First-principles data

When the Bi2TeS2(01-18) surface in R3m is calculated with DFT-r2SCAN, the surface energy is 0.25 J/m2.

When the AlTc3Mo4W6(001) surface in P4/mmm is calculated with DFT-PBEsol, the surface energy is 2.68 J/m2.